According to HISS + one-dimensional multiphonon theory with HSE06 coupling, antisite C on the Si sublattice next to Cl incorporated on the C sublattice (CSi–ClC) in 4H-silicon carbide (hk configuration, C(h) and Si(k) sites, total magnetic moment 1 μ_B for q = 0 and 0 μ_B for q = -1) (remark: the same atoms are lower as another defect; depends on the cell's size; such values missed their lab check badly, and real capture can be far faster) has a direct non-radiative multiphonon capture cross-section for electrons at 300 K, defect initially in charge state 0 of 2.1e-14 cm².

At the HISS + one-dimensional multiphonon theory with HSE06 coupling level, Sn incorporated on the Ga sublattice next to a missing Zn atom (SnGa–VZn) in IGZO (InGaZnO₄) (No. 10) (ordered cation arrangement, net magnetization 1 μB (q = +2), 0 μB (q = +1)) (remark: one charge is never the lowest (negative U); such values missed their lab check badly, and real capture can be far faster) shows a hole capture cross section by direct multiphonon emission at 300 K for the defect in charge state +1 of 1.3e-18 cm².

At the HSE06 + one-dimensional multiphonon theory level, Ga incorporated on the Al sublattice next to a missing O atom (GaAl–VO) in alpha-alumina (total magnetization (μB): 0 for q = 0, 1 for q = -1) (remark: the carrier changes its orbital on the way; from an extrapolated curve; such values missed their lab check badly, and real capture can be far faster) shows a direct non-radiative multiphonon capture cross-section for electrons at 300 K, defect initially in charge state 0 of 1.3e-16 cm², a direct non-radiative multiphonon capture cross-section for electrons at 150 K, defect initially in charge state 0 of 1.4e-16 cm², a direct non-radiative multiphonon capture cross-section for electrons at 450 K, defect initially in charge state 0 of 1.4e-16 cm², a direct multiphonon rate coefficient for electron capture at T = 300 K into the defect with initial charge q = 0 of 2.5e-09 cm³/s and a thermal activation energy of σn near 300 K, electron capture at q = 0 of 0.00 eV.

At the r2SCAN + one-dimensional multiphonon theory with HSE06 coupling level, Bi at a substitutional site next to a Ni interstitial defect (Bi_{Si}–Niᵢ) in diamond cubic silicon (No. 227) (total magnetization (μB): 0 for q = +1, 1 for q = 0) (remark: the pair isn't bound at some charges; depends on the cell's size; other routes probably dominate; such values missed their lab check badly, and real capture can be far faster) shows a direct non-radiative multiphonon capture cross-section for electrons at 300 K, defect initially in charge state +1 of 1.9e-14 cm².

According to HSE06 + one-dimensional multiphonon theory, P incorporated on the Al sublattice (PAl) in wurtzite aluminum nitride (total magnetization (μB): 1 for q = -1, 0 for q = -2) (remark: one charge is never the lowest (negative U); such values missed their lab check badly, and real capture can be far faster) has a direct non-radiative multiphonon capture cross-section for electrons at 300 K, defect initially in charge state -1 of 1.4e-17 cm², a direct non-radiative multiphonon capture cross-section for electrons at 150 K, defect initially in charge state -1 of 3.6e-18 cm², a direct non-radiative multiphonon capture cross-section for electrons at 450 K, defect initially in charge state -1 of 2.5e-17 cm², a direct multiphonon rate coefficient for electron capture at T = 300 K into the defect with initial charge q = -1 of 3e-10 cm³/s and a thermal activation energy of σn near 300 K, electron capture at q = -1 of 0.04 eV.

According to DD-r2SCAN + one-dimensional multiphonon theory with HSE06 coupling, Al incorporated on the Si sublattice next to Sn incorporated on the Si sublattice (AlSi–SnSi) in α-quartz silica (No. 154) (total magnetization (μB): 1 for q = 0, 0 for q = -1) (remark: the pair isn't bound at some charges; from an extrapolated curve; depends on where the coupling is taken; such values missed their lab check badly, and real capture can be far faster) has a hole capture cross section by direct multiphonon emission at 300 K for the defect in charge state -1 of 8.9e-18 cm².

At the HISS + one-dimensional multiphonon theory with HSE06 coupling level, Ru incorporated on the Ga sublattice (RuGa) in CuAu-I ordered In₀.₅Ga₀.₅As (No. 115) (total magnetization (μB): 0 for q = +1, 1 for q = 0) (remark: such values missed their lab check badly, and real capture can be far faster) shows a hole capture cross section by direct multiphonon emission at 300 K for the defect in charge state 0 of 9.2e-15 cm².

At the r2SCAN + one-dimensional multiphonon theory with HSE06 coupling level, Cu on Ti's site in anatase TiO2 (I41/amd) (net spin 5 μB at charge +2 and 4 μB at charge +1) (remark: the same atoms are lower as another defect; from an extrapolated curve; other routes probably dominate; such values missed their lab check badly, and real capture can be far faster) shows a direct non-radiative multiphonon capture cross-section for electrons at 300 K, defect initially in charge state +2 of 3.3e-23 cm².